Relaxed structures from a DFT study of the reaction SiCl4* → SiCl3* + Cl* on Si-terminated IrSi(011) (axes b < a < c) precovered with 3.8 PF3 per nm²

They can include metastable forms and reference structures, such as a clean host or a free molecule. Learned potentials proposed many of the starting structures, and made any amorphous part.

A slab (F18Ir48P6Si48), relaxed in rev-vdW-DF2 with the first 48 atoms held:
120
Lattice="13.176 0 0 -5.5698 11.9409 0 0 0 27.5" pbc="T T F"
Si 6.923 2.416 6
Si -0.296 2.818 6
Si 2.237 5.401 6
Si 8.194 5.803 6
Si -2.449 8.386 6
Si 3.507 8.788 6
Si 6.04 11.371 6
Si -1.179 11.774 6
Ir 0.398 0.6 6.788
Ir 4.62 2.107 6.788
Ir 8.888 3.585 6.788
Ir -0.066 5.092 6.788
Ir 4.201 6.571 6.788
Ir 8.423 8.078 6.788
Ir -0.485 9.556 6.788
Ir 3.737 11.063 6.788
Ir 6.696 0.194 7.05
Ir 10.963 1.672 7.05
Ir 2.009 3.179 7.05
Ir 6.277 4.657 7.05
Ir -2.677 6.164 7.05
Ir 1.59 7.643 7.05
Ir 5.812 9.15 7.05
Ir -3.096 10.628 7.05
Si 2.703 0.961 7.837
Si 8.66 1.364 7.837
Si 11.193 3.947 7.837
Si 3.973 4.349 7.837
Si 6.506 6.932 7.837
Si -0.713 7.334 7.837
Si 1.82 9.917 7.837
Si 7.777 10.319 7.837
Si 12.434 0.724 8.916
Si 5.215 1.126 8.916
Si 7.747 3.709 8.916
Si 0.528 4.111 8.916
Si 3.061 6.694 8.916
Si 9.018 7.096 8.916
Si -1.625 9.68 8.916
Si 4.331 10.082 8.916
Ir 10.131 0.415 9.704
Ir 1.222 1.894 9.704
Ir 5.444 3.401 9.704
Ir 9.712 4.879 9.704
Ir 0.758 6.386 9.704
Ir 5.025 7.864 9.704
Ir -3.929 9.371 9.704
Ir 0.339 10.849 9.704
Ir 3.302 0.001 9.892
Ir 7.54 1.51 9.914
Ir -1.382 2.986 9.907
Ir 2.85 4.498 9.913
Ir 7.112 5.967 9.909
Ir -1.841 7.464 9.908
Ir 2.421 8.956 9.912
Ir 6.649 10.45 9.898
Si 3.527 2.275 10.71
Si 4.833 5.642 10.725
Si 9.474 2.681 10.789
Si -1.154 5.235 10.781
Si 7.348 8.216 10.779
Si 0.092 8.634 10.76
Si 2.679 11.201 10.769
Si -4.612 11.645 10.766
Si 3.878 8.149 11.843
Si -0.787 11.076 11.831
Si 5.306 11.432 11.85
Si 0.072 2.151 11.868
Si 6.202 2.508 11.856
Si 8.583 5.13 11.884
Si 1.416 5.466 11.866
Si -3.204 8.412 11.855
Ir 6.905 0.268 12.509
Ir 10.959 1.881 12.536
Ir 1.564 7.847 12.524
Ir 5.996 9.241 12.528
Ir -3.109 10.812 12.466
Ir 2.162 3.258 12.553
Ir 6.316 4.845 12.596
Ir -2.495 6.235 12.56
Ir 4.226 1.318 12.756
Ir 3.663 5.858 12.762
Ir 8.333 2.843 13.242
Ir -0.465 4.32 13.204
Ir 8.011 7.283 13.188
Ir -1.031 8.882 13.199
Ir 3.326 10.229 13.227
Ir 7.463 11.849 13.178
Si 8.224 9.615 13.337
Si 9.145 0.62 13.372
Si 1.929 1.051 13.353
Si 4.414 3.62 13.355
Si -0.28 6.66 13.429
Si 5.62 7.034 13.355
Si 0.988 10.048 13.352
Si 10.361 4.044 13.456
P -1.675 9.417 15.234
P 7.615 2.596 15.325
P 0.228 3.981 15.265
P 8.252 6.819 15.331
P 3.432 9.478 15.31
P 6.944 11.845 15.326
F -1.304 10.867 15.734
F 0.808 2.63 15.85
F 1.385 4.925 15.778
F 4.517 8.451 15.829
F -3.16 9.394 15.792
F 7.425 1.14 15.921
F 6.244 3.175 15.855
F 2.178 8.722 15.919
F 11.603 1.019 15.981
F 7.473 5.619 16
F 9.665 6.53 15.976
F 6.237 10.595 15.985
F 7.775 7.929 16.346
F -5.028 11.923 16.345
F -0.8 4.269 16.431
F -1.017 8.617 16.427
F 3.571 10.555 16.45
F 8.555 3.144 16.464
